Relaxed structures from a DFT study of RuCp2 adsorbed on a free monolayer of MoSe2

They can include metastable forms and reference structures, such as a clean host or a free molecule. Learned potentials proposed many of the starting structures, and made any amorphous part.

A slab (C10H10Mo16RuSe32), relaxed in r2SCAN+rVV10 with the first atom held:
69
Lattice="13.2216 0 0 -6.6108 11.4502 0 0 0 24" pbc="T T F"
Se 1.653 0.954 5
Se 4.957 0.951 4.992
Se 8.268 0.951 4.991
Se 11.573 0.952 4.998
Se 0.003 3.814 4.997
Se 3.305 3.814 4.993
Se 6.614 3.814 4.984
Se 9.921 3.814 4.992
Se -1.65 6.678 4.996
Se 1.655 6.678 4.997
Se 4.961 6.68 4.992
Se 8.266 6.681 4.993
Se -3.305 9.541 4.997
Se 0.001 9.539 4.995
Se 3.31 9.54 4.995
Se 6.614 9.542 4.998
Mo 6.614 1.906 6.644
Mo 4.962 4.769 6.643
Mo 8.266 4.769 6.643
Mo 1.656 10.494 6.649
Mo 0.002 1.908 6.656
Mo 3.309 1.908 6.652
Mo 9.918 1.907 6.651
Mo -1.65 4.769 6.651
Mo 1.656 4.769 6.653
Mo -3.304 7.632 6.652
Mo 0.002 7.632 6.653
Mo 3.309 7.631 6.652
Mo 6.613 7.631 6.652
Mo -4.956 10.495 6.655
Mo -1.651 10.495 6.651
Mo 4.96 10.494 6.654
Se 1.657 0.954 8.311
Se 4.964 0.955 8.307
Se 8.263 0.952 8.304
Se 11.568 0.954 8.311
Se 0.002 3.817 8.31
Se 3.313 3.817 8.308
Se 6.614 3.815 8.29
Se 9.916 3.817 8.306
Se -1.651 6.677 8.308
Se 1.656 6.678 8.308
Se 4.962 6.672 8.307
Se 8.265 6.673 8.308
Se -3.302 9.54 8.31
Se 0.003 9.542 8.308
Se 3.306 9.54 8.309
Se 6.613 9.539 8.31
H 8.945 2.491 11.316
H 6.557 1.235 11.368
C 6.716 2.3 11.448
C 7.981 2.965 11.419
C 7.745 4.37 11.545
H 8.499 5.142 11.548
H 4.635 3.11 11.635
C 5.697 3.293 11.591
C 6.333 4.572 11.652
H 5.835 5.525 11.748
Ru 7.011 3.358 13.328
H 9.19 2.223 14.909
H 6.816 0.945 14.963
C 6.964 2.011 15.038
C 8.221 2.688 15.009
C 7.972 4.089 15.139
H 4.877 2.798 15.243
C 5.937 2.993 15.186
C 6.56 4.277 15.249
H 8.718 4.867 15.155
H 6.053 5.222 15.362

A slab (C10H10Mo16RuSe32), relaxed in r2SCAN+rVV10 with the first atom held:
69
Lattice="13.2216 0 0 -6.6108 11.4502 0 0 0 24" pbc="T T F"
Se 1.653 0.954 5
Se 4.959 0.954 5.003
Se 8.264 0.954 5.003
Se 11.569 0.954 4.999
Se 0.001 3.817 4.997
Se 3.307 3.815 5
Se 6.612 3.815 5.002
Se 9.916 3.815 5
Se -1.652 6.681 5
Se 1.653 6.681 5
Se 4.957 6.677 4.998
Se 8.266 6.677 4.998
Se -3.303 9.542 5.001
Se 0.001 9.543 5.003
Se 3.305 9.542 5.001
Se 6.612 9.542 4.997
Mo 0.001 1.908 6.655
Mo 3.305 1.907 6.657
Mo 6.611 1.908 6.66
Mo 9.918 1.908 6.657
Mo -1.653 4.772 6.653
Mo 1.655 4.772 6.654
Mo 4.959 4.77 6.657
Mo 8.265 4.77 6.657
Mo -3.305 7.633 6.657
Mo 0.001 7.633 6.658
Mo 3.307 7.633 6.657
Mo 6.612 7.63 6.652
Mo -4.957 10.496 6.655
Mo -1.652 10.496 6.659
Mo 1.654 10.496 6.659
Mo 4.959 10.496 6.655
Se 1.651 0.954 8.314
Se 4.957 0.954 8.316
Se 8.266 0.954 8.316
Se 11.572 0.954 8.314
Se 0.001 3.821 8.305
Se 3.305 3.817 8.313
Se 6.612 3.817 8.314
Se 9.919 3.817 8.313
Se -1.652 6.678 8.313
Se 1.654 6.678 8.313
Se 4.96 6.679 8.312
Se 8.263 6.679 8.313
Se -3.306 9.541 8.315
Se 0.001 9.541 8.315
Se 3.308 9.541 8.314
Se 6.612 9.536 8.304
H -5.161 10.58 10.834
H -1.234 2.821 10.942
H 1.472 2.819 10.899
H 5.354 10.595 10.891
C -5.781 10.589 11.718
C 6.011 10.597 11.748
C -0.582 2.787 11.802
C 0.847 2.786 11.779
Ru 0.144 0.949 12.725
C 1.31 2.745 13.13
C -5.311 10.585 13.066
C 5.599 10.597 13.115
C -1.002 2.747 13.167
H 2.342 2.739 13.446
H -4.278 10.573 13.377
H 11.199 2.744 13.516
H 4.579 10.596 13.469
C 6.772 10.588 13.93
C 0.168 2.722 13.987
H 6.795 10.582 15.009
H 0.187 2.694 15.066

A slab (C10H10Mo16RuSe32), relaxed in r2SCAN+rVV10 with the first atom held:
69
Lattice="13.2216 0 0 -6.6108 11.4502 0 0 0 24" pbc="T T F"
Se 1.653 0.954 5
Se 4.958 0.954 5.004
Se 8.262 0.954 5.003
Se 11.567 0.954 4.998
Se -0.002 3.817 4.998
Se 3.305 3.815 5
Se 6.609 3.815 5.002
Se 9.914 3.816 5
Se -1.654 6.681 5.001
Se 1.651 6.681 5
Se 4.955 6.677 4.999
Se 8.264 6.678 4.999
Se -3.306 9.542 5.002
Se -0.002 9.543 5.004
Se 3.302 9.542 5.001
Se 6.61 9.542 4.998
Mo -0.001 1.907 6.655
Mo 3.304 1.908 6.658
Mo 6.61 1.908 6.66
Mo 9.916 1.907 6.657
Mo -1.655 4.772 6.655
Mo 1.652 4.772 6.654
Mo 4.956 4.77 6.658
Mo 8.262 4.771 6.657
Mo -3.307 7.633 6.658
Mo -0.002 7.634 6.659
Mo 3.305 7.633 6.657
Mo 6.61 7.631 6.652
Mo -4.959 10.497 6.656
Mo -1.655 10.496 6.661
Mo 1.651 10.496 6.66
Mo 4.957 10.496 6.655
Se 1.649 0.956 8.316
Se 4.956 0.955 8.317
Se 8.265 0.954 8.317
Se 11.57 0.953 8.313
Se -0.002 3.82 8.305
Se 3.302 3.817 8.315
Se 6.609 3.818 8.315
Se 9.915 3.817 8.313
Se -1.655 6.678 8.315
Se 1.652 6.678 8.313
Se 4.958 6.68 8.313
Se 8.261 6.679 8.313
Se -3.309 9.541 8.316
Se -0.001 9.541 8.317
Se 3.306 9.541 8.314
Se 6.61 9.537 8.305
H -1.568 2.799 10.809
H 5.133 10.557 10.802
H -5.389 10.684 10.942
H 1.123 2.906 11.055
C -1.011 2.788 11.734
C 5.724 10.591 11.704
C -6.071 10.658 11.779
C 0.412 2.845 11.864
Ru -0.309 0.978 12.732
C -1.573 2.725 13.045
C 5.213 10.565 13.037
C -5.703 10.674 13.158
H 10.596 2.679 13.281
C 0.727 2.82 13.257
H 4.171 10.51 13.314
H -4.696 10.716 13.545
H 1.718 2.855 13.683
C 6.322 10.615 13.936
C -0.499 2.746 13.987
H 6.265 10.606 15.013
H -0.597 2.715 15.061

A slab (C10H10Mo16RuSe32), relaxed in r2SCAN+rVV10 with the first atom held:
69
Lattice="13.2216 0 0 -6.6108 11.4502 0 0 0 24" pbc="T T F"
Se 1.653 0.954 5
Se 4.959 0.953 4.998
Se 8.264 0.954 4.998
Se 11.57 0.952 4.999
Se -0.001 3.812 4.995
Se 3.309 3.812 4.996
Se 6.612 3.814 5
Se 9.916 3.815 4.998
Se -1.656 6.676 4.993
Se 1.656 6.676 4.988
Se 4.962 6.676 4.997
Se 8.263 6.677 4.999
Se -3.306 9.541 4.999
Se 0.001 9.542 4.991
Se 3.309 9.542 4.995
Se 6.612 9.54 5.001
Mo 1.655 4.767 6.647
Mo 0 7.63 6.642
Mo 3.307 7.633 6.648
Mo 0.001 1.907 6.656
Mo 3.308 1.906 6.656
Mo 6.611 1.905 6.656
Mo 9.918 1.907 6.654
Mo -1.652 4.769 6.653
Mo 4.959 4.768 6.655
Mo 8.264 4.769 6.656
Mo -3.304 7.631 6.654
Mo 6.612 7.632 6.656
Mo -4.957 10.495 6.657
Mo -1.65 10.494 6.653
Mo 1.655 10.493 6.651
Mo 4.958 10.494 6.656
Se 4.961 0.949 8.314
Se 1.654 0.953 8.313
Se 8.265 0.952 8.309
Se 11.569 0.953 8.313
Se 0.003 3.818 8.31
Se 3.304 3.816 8.311
Se 6.611 3.814 8.312
Se 9.919 3.816 8.311
Se -1.648 6.679 8.308
Se 1.652 6.677 8.293
Se 4.956 6.678 8.311
Se 8.265 6.678 8.312
Se -3.302 9.54 8.311
Se 0.004 9.531 8.301
Se 3.304 9.538 8.312
Se 6.611 9.54 8.313
H 0.23 6.355 10.95
H 1.241 10.735 10.863
H 2.742 7.366 10.989
H -1.27 9.743 11.035
C 0.802 6.613 11.828
C 2.129 7.145 11.849
C 0.707 10.504 11.773
C -0.62 9.98 11.864
Ru 0.772 8.573 12.787
C 1.202 10.684 13.1
C 0.363 6.47 13.18
C 2.508 7.329 13.213
C -0.943 9.836 13.247
H 2.174 11.069 13.367
H -0.596 6.089 13.498
H 3.455 7.712 13.561
H -1.876 9.468 13.644
C 1.417 6.912 14.036
C 0.182 10.271 14.012
H 1.395 6.925 15.114
H 0.249 10.288 15.088
